DFT results

Within r2SCAN on HSE06 geometries, gold on the gallium site (AuGa) in zinc blende GaAs (F-43m) (charge 0, spin 1, about C3v symmetry, nucleus: As with 4 Ga at 2.45 to 2.47 Å, 6.19 Å from the atom with the most spin, mean of 6 alike) (remark: the ground state is unsure; sensitive to the k-mesh; the isotropic part lacks core polarization; in a test radical the isotropic part was over 25% off the all-electron value) is found to have an isotropic ⁷⁵As hyperfine coupling a of 14.0 MHz and an axial ⁷⁵As hyperfine coupling b (A∥ = a + 2b) of 8.33 MHz.
Arsenic on the gallium site (AsGa) in cubic GaP (charge -1, spin 1/2, about C3v symmetry, nucleus: As with 3 P at 2.40 to 2.42 Å, part of the defect and with the most spin) was studied in DD-PBE0 on HSE06 geometries (remark: a mean over unlike nuclei or directions; the isotropic part lacks core polarization), where its isotropic ⁷⁵As hyperfine coupling a equals 1429 MHz and its axial ⁷⁵As hyperfine coupling b (A∥ = a + 2b) equals 105 MHz.